Calculated properties

LAK gives rhombohedral Bi1 Cd2 O6 Ta1 in R-3 (-3% biaxial strain parallel to (0001), zero out-of-plane strain) (remark: doubtful) a reciprocal of the direction-averaged inverse hole effective mass of 0.657 m_0.
DFT-r2SCAN gives monoclinic Hg2 Pb3 S5 in C2/m a reciprocal of the direction-averaged inverse hole effective mass of 0.647 m_0.
PBE+D3(BJ) predicts that trigonal Al1 In1 N2 in P3m1 (-3% [0001] uniaxial strain) has a reciprocal of the direction-averaged inverse hole effective mass of 0.497 m_0, an elastic strain energy of 9.078 meV per atom and a uniaxial stress (tension positive) of -7.084 GPa.
r2SCAN+rVV10 gives trigonal Al1 Cu2 Ga1 O4 in P-3m1 (remark: doubtful) a reciprocal of the direction-averaged inverse hole effective mass of 4.186 m_0.
DFT-PBEsol predicts that rhombohedral Al2 Ga1 In1 O6 in R3 (remark: doubtful) has a reciprocal of the direction-averaged inverse hole effective mass of 1.681 m_0.
PBEsol+U predicts that ScBi2FeO6 in R3 (+1% biaxial strain in the (0001) plane) has a reciprocal of the direction-averaged inverse hole effective mass of 1.268 m_0, a largest atomic spin magnetic moment of 4.197 μB, an elastic strain energy of 2.427 meV per atom and an average in-plane normal stress (+ tensile, − compressive) of 2.997 GPa.
DFT (LDA) predicts that trigonal Al1 In1 N3 Sc1 in P3m1 has a reciprocal of the direction-averaged inverse hole effective mass of 0.704 m_0.
DFT-PBE predicts that a sheet of SnPtS2Se2 (+2.4% biaxial strain in its plane) has a reciprocal of the direction-averaged inverse hole effective mass of 0.441 m_0, an elastic strain energy of 12.00 meV per atom and an average in-plane stress (tensile positive) of 2.012 N/m.